Mn substituting for Cu at the Σ5 (310)[001] symmetric tilt grain boundary in θ-CuAl2, substitutional at a Cu site 2.0 Å from the GB plane, one solute per 0.91 nm² by r²SCAN (remark: not checked against measurements) → energy change on moving the solute from a substitutional site in bulk CuAl2 to the segregation site 0.06 eV